Simulation summary

Compound; Space group; Theory; Principal component of the electric field gradient at the yttrium site [×10²¹ V/m²]; Y quadrupolar asymmetry parameter η_Q; Principal component of the electric field gradient at the indium site [×10²¹ V/m²]; In quadrupolar asymmetry parameter η_Q; Absolute value of eQV_zz/h at the indium nucleus [MHz]; max. NQR freq. (In) [MHz]
YInS3; Ama2; r²SCAN+rVV10; -1.23; 0.48; 10.4; 0.30; 195; 32.3